{"compound": "L12 FeNi3", "space_group": "Pm-3m", "method": "phonons alone in PBEsol, with the spins held in order, at 300 K", "electronic mean free path ℓ (300 K, phonon scattering only) [nm]": 66.3, "intrinsic (phonon-limited) resistivity ρ at 300 K [micro-ohm cm]": 2.05}